Computed values

Ta2V3Ni (R-3m)
functional: r²SCAN
electronic density of states near the Fermi level (within about 0.4 eV): 1.081 states/eV per atom

cubic PdSe2
functional: DFT-LDA
electronic density of states near the Fermi level (within about 0.4 eV): 0.565 states/eV per atom

Ti8Al2C3N3 (P3m1), Nb substituting for Ti (site 4 of 8), 12.5% Nb
functional: HSE
electronic density of states near the Fermi level (within about 0.4 eV): 0.272 states/eV per atom

BaFeAl3 (Pm-3m), osmium replacing iron (Os(Fe)), 1-in-7 replacement
functional: GGA-PBEsol
electronic density of states near the Fermi level (within about 0.4 eV): 0.375 states/eV per atom

Ca3Mg4Ge4 (C2/m), neutral calcium vacancy (V(Ca)) (13-fold site), 33-atom supercell
functional: r2SCAN+rVV10
electronic density of states near the Fermi level (within about 0.4 eV): 0.184 states/eV per atom

HfNbNiSi2 (C2/m), neutral hafnium vacancy (V(Hf)), 30-atom supercell
functional: r²SCAN
electronic density of states near the Fermi level (within about 0.4 eV): 0.473 states/eV per atom

Zn2V3MnO8 (C2/m), neutral oxygen vacancy (Vac(O)) (site 3 of 3), 28-atom supercell
functional: GGA-PBEsol
electronic density of states near the Fermi level (within about 0.4 eV): 0.533 states/eV per atom
degree of spin polarisation around E_F: 0.86 %
net μ_spin per cell: 3.779 μ_B
largest single-site spin moment (m_max): 3.438 μ_B

AuCu3Al2 (I41/amd)
functional: r2SCAN+rVV10
electronic density of states near the Fermi level (within about 0.4 eV): 0.214 states/eV per atom

CaMgPd2Si2 (P-3m1), gold replacing palladium (Au(Pd)), 1-in-18 replacement
functional: optB86b-vdW
electronic density of states near the Fermi level (within about 0.4 eV): 0.416 states/eV per atom

Ta3NbS8 (Immm)
functional: HSE
electronic density of states near the Fermi level (within about 0.4 eV): 0.389 states/eV per atom

Zr6O3N (R3)
functional: r²SCAN
electronic density of states near the Fermi level (within about 0.4 eV): 0.377 states/eV per atom
energy of mixing ΔE_mix (reference states: Zr3O2 and Zr3N2, both in space group R-3c): -11.61 meV per atom

Zr6C3N2 (C2/m)
functional: vdW-DF-cx
electronic density of states near the Fermi level (within about 0.4 eV): 0.309 states/eV per atom